MACE-MPA-0 (machine-learned potential) run on trigonal WMoN2 in P3m1, Hf substitutional on W (Hf_W) (site 2 of 2), 1/8 substitution (remark: doubtful) finished: substitution energy = -2.21 eV
DFT (PBE) run on monoclinic In4GaP4As in Cm, Se substitutional on P (Se_P) (site 1 of 4), 1/12 substitution (remark: doubtful) finished: substitution energy = -0.07 eV
DFT (r2SCAN) run on tetragonal scheelite BiVO4, Ge substitutional on Bi (Ge_Bi), 1/4 substitution finished: substitution energy = 1.85 eV
MACE-MPA-0+D3(BJ) (machine-learned potential) run on cubic ZnTe in F-43m, In substitutional on Zn (In_Zn), 1/16 substitution finished: substitution energy = 0.44 eV
MACE-MPA-0+D3(BJ) (machine-learned potential) run on tetragonal HfZrSi2O8 in I-4m2, B substitutional on Si (B_Si) (site 2 of 2), 1/8 substitution finished: substitution energy = 3.21 eV
PET-OMat-S+D3(BJ) (machine-learned potential) run on orthorhombic Hf3TiO8 in Fmm2, La substitutional on Hf (La_Hf) (4-fold site), 1/6 substitution finished: substitution energy = 2.77 eV
RPBE run on TaSiC2 in P63mc, Bi substituting for Si, 1 in 8 (remark: doubtful: it includes the strain energy of another functional's geometry) finished: substitution energy = 3.65 eV
DFT (r2SCAN) run on orthorhombic PdSi, Sb substitutional on Si (Sb_Si), 1/16 substitution (remark: doubtful: it includes the strain energy of another functional's geometry) finished: substitution energy = 1.00 eV